r²SCAN predicts that the (010) surface of Hf3CAs (Cmcm) has a work function of 4.41 eV.
DFT-LDA gives half-Heusler VRuSb (F-43m) (compare: mixture) a LDA-calculated energy gap of 0.12 eV.
r2SCAN+rVV10 gives La3Te2S (P-3m1) an average volume per atom of 30.7 Å³ per atom.
r²SCAN gives ScCo2B2 (I4/mmm) a magnetic moment per atom of 0.00 μB per atom.
r²SCAN gives Zr2TaTe6 (C2/m) an average volume per atom of 31.0 Å³ per atom.
r2SCAN+rVV10 predicts that the (0001) surface of Ni2Bi3 (R-3c) (no spin) has a surface formation energy of 0.41 J m⁻².
r²SCAN predicts that TiP-type hafnium monophosphide has a theoretical density of 9.68 g/cc, an energy relative to the most stable decomposition products of -151 meV/atom, an atomization energy per atom of 6.31 eV per atom and a D(E_F) of 0.27 per eV per atom. When HfP (P63/mmc) is measured, the density is 9.78 g/cm³ (X-ray).
r²SCAN gives Pr4Ni2InB6 (R-3m) a theoretical density of 7.02 g/cc, an energy relative to the most stable decomposition products of 41 meV/atom and a D(E_F) of 0.30 per eV per atom.